Calculations on the neutral point defect V_{Ti} in Sr3ScTi2O9 (space group P-3m1, No. 164) (supercell size: 30 atoms) with DFT (PBEsol) yield a density of states within about 0.4 eV of the Fermi level of 0.816 states/eV per atom.
With r²SCAN+D3(BJ), we obtain for W3Se4STe (space group P1, No. 1) an electron effective mass of 0.65 electron masses.
Calculations on the neutral point defect P_{i} in InGa6P7 (space group Imm2, No. 44) (28-atom simulation cell, with respect to the elemental phases) with r²SCAN+D3(BJ)-ATM yield a formation energy of 3.59 eV.
Calculations on a (11-20)-oriented HgZn4SeTe4 surface (space group R3m, No. 160) (film thickness 6.4 Å) with hybrid DFT (HSE06) yield an ionization energy of 5.75 eV.
With rev-vdW-DF2, we obtain for the point defect Bi_{S} (site 1 of 2) in TaS2 (space group R-3m, No. 166) (1 out of 16) (remark: doubtful: it includes the strain energy of another functional's geometry) a substitution energy of 2.57 eV.
With OFR2, we obtain for Ca2Sn2AsP (space group P4mm, No. 99) a density of states within about 0.2 eV of the Fermi level of 0.241 states/eV per atom.
Calculations on Ti substituting for Ca (17-fold site) in CaSi3 (space group I4/mmm) (1 in 16) with AM05 yield a density of states within about 0.4 eV of the Fermi level of 0.367 states/eV per atom.
Calculations on a (100)-oriented TiNbGe2Si2 surface (space group C2, No. 5) (film thickness 8.5 Å) with rev-vdW-DF2 yield a work function of 4.46 eV.